Simulation summary

With rev-vdW-DF2, we obtain for N2O adsorbed on Mo(110) precovered with 2.3 acac per nm² (1.75 nm² cell, acac: acetylacetonate) (remark: the layer rearranges into a higher form than its reference, and a lower one may exist; an adsorbed state may be short-lived; it may split as it lands; the layer has a lower arrangement that the search missed) a minimum bond length from adsorbed-species nitrogen to surface molybdenum of 2.07 Å, a minimum bond length from adsorbed-species oxygen to surface molybdenum of 1.98 Å, an adsorbate N–N bond length of 1.35 Å and a d(N–O) in the adsorbate of 1.49 Å.